Calculated properties

According to DFT-r2SCAN, an additional He atom in a-Ta36Si14N50 (in one cell, at the highest saddle of the easiest endless path, with nearby atoms Ta 1.88, N 1.96, N 1.97, N 1.99, N 2.16, Ta 2.29, Ta 2.41 Å away) (remark: a learned potential made the glass; no mode is imaginary here, as the unstable one also moves the host) has a vibrational frequency of He in the fixed host (lowest of three modes) of 109 cm⁻¹, a vibrational frequency of He in the fixed host (middle of three modes) of 887 cm⁻¹ and a vibrational frequency of He in the fixed host (highest of three modes) of 968 cm⁻¹.